Q: What does HSE12 give for tetragonal AlZn$_2$Y$_2$(100) surface (P4/mbm) (thickness t = 6.9 Å) (remark: doubtful: it includes the strain energy of another functional's geometry)?
A: The surface energy is 1.2 J m-2.

Q: What does DFT-PBEsol give for tetragonal Ga$_2$CuRu(110) surface (P4/mmm) (thickness t = 8.8 Å)?
A: The surface energy is 1.3 J m-2.

Task: estimate the r²SCAN+SOC result for the (110) surface of Ir2ZnGa (P4/mmm) (6.4 Å film).
Answer: surface energy 1.9 J m-2

Task: estimate the PET-OMat-S (machine-learned potential) result for rhombohedral ZnMn$_2$C(11$\bar{2}$0) surface (R$\bar{3}$m) (thickness t = 4.2 Å).
Answer: surface energy 2.0 J m-2

Q: What does DFT-PBEsol give for orthorhombic Au$_2$ScSi(001) surface (Cmcm) (thickness t = 10.4 Å)?
A: The surface energy is 1.7 J m-2.

Q: What does PET-MAD-S 1.6 (machine-learned potential) give for tetragonal AlAuTa$_2$(100) surface (I4/mmm) (thickness t = 3.9 Å)?
A: The surface energy is 2.2 J m-2.

Q: What does DFT-PBEsol give for orthorhombic Au$_6$PdMg(110) surface (Fmmm) (thickness t = 4.7 Å)?
A: The surface energy is 1.0 J m-2.

Task: estimate the DFT-HSE06 result for rhombohedral HgAsP(11$\bar{2}$0) surface (R3m) (thickness t = 3.5 Å) (remark: doubtful: it includes the strain energy of another functional's geometry).
Answer: surface energy 0.4 J m-2